Calculations on SrLaNi₂ (space group Amm2) with r2SCAN yield a mean Bader basin volume (Sr) of 22.1 Å³, a mean Bader basin volume (La) of 27.7 Å³ and a mean Bader basin volume (Ni) of 25.4 Å³.